optPBE-vdW predicts that Ba2LuPO6 [Fm-3m] ((001) in-plane biaxial strain of +1.6%, no out-of-plane cell relaxation) has a lowest optical phonon frequency at Γ (imaginary shown as negative) of 127.0 cm⁻¹.